| formula | symmetry | system | method | remark | electron effective mass m* [m0] | observed |
|---|---|---|---|---|---|---|
| ScInN2 | P4/mmm | - | LAK | - | 0.15 | - |
| Bi5SbSeTe8 | - | 2D slab, isotropic in-plane strain of +2% | PBEsol | - | 0.09 | - |
| Sn3SiO8 | P3m1, trigonal | - | PBE | - | 0.35 | - |
| BaCd2P2 (barium cadmium phosphide) | P-3m1, trigonal | +1.6% biaxial strain parallel to (0001) | PBEsol | doubtful | 0.12 | - |
| Al3P2As | Pmm2, orthorhombic | - | r²SCAN | - | 0.31 | - |
| Ga3AlO6 (gallium aluminum oxide) | R3, rhombohedral | +0.8% biaxial strain parallel to (0001) | PBEsol | - | 0.27 | - |
| Y2InBN4 | Cm, monoclinic | - | PBE | doubtful: the gap is so narrow that the bands may be inverted | 0.38 | - |
| LiNbCl6 (lithium hexachloroniobate) | R-3, rhombohedral | -2.4% [0001] uniaxial strain, lateral dimensions fixed | LDA | - | 1.34 | - |
| MgZn3S4 (magnesium zinc sulfide) | Pmm2, orthorhombic | +3% biaxial strain parallel to (001) | PBE | - | 0.19 | - |
| Sn2BiTaO6 (tin bismuth tantalum oxide) | I4/m, tetragonal | - | LDA | - | 0.36 | - |
| CrO3 (chromium(VI) oxide) | Ama2, orthorhombic | [100] axis strained uniaxially by +3% | optB88-vdW | doubtful | 4.59 | - |
| Cu2GaAlO4 (copper gallium aluminum oxide) | P-3m1, trigonal | -2% biaxial strain parallel to (0001) | r²SCAN | - | 0.56 | - |
| Ca2MgH4P2O10 | P-1 | +2% biaxial strain in the (001) plane | r²SCAN | - | 0.47 | - |
| CaPbTi2O6 (calcium lead titanium oxide) | P4mm, tetragonal | [110] axis strained uniaxially by -2.4% | PBEsol | doubtful | 0.73 | - |
| Ti2N2O | Cmc21 | - | RPBE | - | 0.96 | - |
| Al2NP | P-6m2 | - | r2SCAN+rVV10 | - | 0.16 | - |
| BaAl2ZrO6 (barium aluminum zirconium oxide) | P4/mmm, tetragonal | - | r²SCAN | - | 0.65 | - |
| GaAlO3 (gallium aluminum oxide) | Cm, monoclinic | -1% biaxial strain parallel to (001) | PBE+D3(BJ) | - | 0.32 | - |
| HfZrN2F2 | P-4m2, tetragonal | - | PBEsol | - | 1.18 | - |
| β-tridymite silicon dioxide | - | [11-20] axis strained uniaxially by -2.4% | r²SCAN | - | 0.61 | SiO2 (amorphous): electron mass 0.5 m_e (film, tunnelling effective mass, thermally grown thin oxide, Fowler-Nordheim tunnelling) |
| GeSi3O8 | C2, monoclinic | [100] axis strained uniaxially by -2.4% | PBEsol | - | 0.60 | - |
| In3Ga2AlP6 (indium gallium aluminum phosphide) | Cm, monoclinic | - | LDA | - | 0.10 | - |
| HfZr2TiO8 (hafnium zirconium titanium oxide) | C222, orthorhombic | -3% equibiaxial strain in (001), other strain components zero | PBE | - | 0.75 | - |
| Sc2GeSb2Se7 | P-3m1 | - | LDA | doubtful: the gap is so narrow that the bands may be inverted | 0.28 | - |